Calculated properties

When the F-43m GaSb host with beryllium incorporated at 1.56% of the gallium lattice positions (2.7×10²⁰ cm⁻³) (periodic doping, neutral charge state, lattice vectors held at pristine r2SCAN+rVV10 values, SOC off) is calculated with TASK on r²SCAN geometries (remark: not checked against measurements), the energy of the conduction valley at L relative to the band edge (undoped host) is 0.217 eV, the change on doping in the energy of the conduction valley at L relative to the band edge is -0.013 eV, the energy of the conduction valley at 0.81 of the way from Γ to X relative to the band edge (undoped host) is 0.670 eV and the change on doping in the energy of the conduction valley at 0.81 of the way from Γ to X relative to the band edge is -0.017 eV.
We ran LAK on r²SCAN geometries on SiGe (F-43m) with a substitutional cadmium concentration of 1.5×10²¹ cm⁻³ (6.25% of the silicon sublattice) (ordered alloy, periodically repeated neutral dopants, lattice constants fixed at the undoped r2SCAN values, no SOC) (remark: not checked against measurements; its carriers are neither clearly free nor bound) and found that its energy of the conduction valley at L relative to the band edge (undoped host) is 0.450 eV.
We ran LAK on r²SCAN geometries on the F-43m AlSb host with sulfur incorporated at 3.12% of the antimony lattice positions (5.4×10²⁰ cm⁻³) (periodic doping, neutral charge state, lattice vectors held at pristine r2SCAN+rVV10 values, SOC off) (remark: not checked against measurements; its carriers are neither clearly free nor bound) and found that its energy of the conduction valley at L relative to the band edge (undoped host) is 0.216 eV and its energy of the conduction valley at Γ relative to the band edge (undoped host) is 0.706 eV.